Simulation summary

## Cu<sub>2</sub>Ga<sub>2</sub>SeS<sub>3</sub> (C2, no. 5)
DFT-PBEsol results
harmonic mean of the directional hole effective masses: 0.284 mₑ
Hill shear modulus: 35.77 GPa
Young's modulus (Voigt–Reuss–Hill average): 93.78 GPa
frequency of the highest optical mode at Γ in the computed cell: 344.4 cm^-1
ΔE<sub>mix</sub> vs. I-42d CuGaSe<sub>2</sub> and I-42d CuGaS<sub>2</sub>: 4.823 meV atom⁻¹
Poisson's ratio (Voigt–Reuss–Hill average): 0.311